{"compound": "rock salt BaSe", "method": "BLYP", "lattice parameter a [Å]": 6.775, "measured": "a = 6.6 Å (cubic, 298 K)"}